Calculated properties

Sr2PtCu3Sn4 in P-4m2, 119Sn Mössbauer spectroscopy by r2SCAN meta-GGA => average isomer shift relative to CaSnO3 or SnO2 1.90 mm/s
LiTiON in Pmmn by r2SCAN meta-GGA => conduction-band effective mass along a 0.89 m_0, electron mass parallel to the b-axis 1.0 m_0, electron mass parallel to the c-axis 1.8 m_0
MnMo2Cl10 in P-1 by r2SCAN+U+rVV10 => Mn 3d PDOS per atom integrated over occupied states 5.1, normalized first moment of the occupied Mn 3d projected density of states about the VBM -3.38 eV, Mo 4d PDOS per atom integrated over occupied states 4.5, Cl 3p PDOS per atom integrated over occupied states 5.4, normalized first moment of the occupied Cl 3p projected density of states about the VBM -2.72 eV
AgPdO2 in Pmmm by r2SCAN meta-GGA => ΔHf -0.4 eV atom⁻¹
Ca3Co2Ga3 in C2/m by r2SCAN meta-GGA => ⟨V_Bader⟩(Ca) 14.9 Å3, ⟨V_Bader⟩(Co) 19.2 Å3, ⟨V_Bader⟩(Ga) 29.0 Å3
C28H28N2NiO2S4 in P-1 by r2SCAN+rVV10 => mean atoms-in-molecules (AIM) charge on N -1.32 e, mean atoms-in-molecules (AIM) charge on H 0.06 e, mean atoms-in-molecules (AIM) charge on Ni 0.99 e, mean atoms-in-molecules (AIM) charge on C 0.08 e, mean atoms-in-molecules (AIM) charge on O -1.15 e, mean atoms-in-molecules (AIM) charge on S -0.03 e
AgScPaS4 in Imma by r2SCAN meta-GGA => principal EFG component Vzz at the Ag site -3.88 ×10²¹ V/m², EFG asymmetry (Ag) 0.64, principal EFG component Vzz at the Sc site 0.168 ×10²¹ V/m², EFG asymmetry (Sc) 0.74, absolute value of eQV_zz/h at the scandium nucleus 0.896 MHz, maximum scandium nuclear quadrupole resonance (NQR) frequency 0.181 MHz
K2NdPmTe4 in P2/m by HSE06 hybrid DFT (remark: 4f levels left out) => calculated direct band gap 1.86 eV, calculated band gap with SOC 1.57 eV, calculated direct gap Eg,dir with spin-orbit coupling included 1.57 eV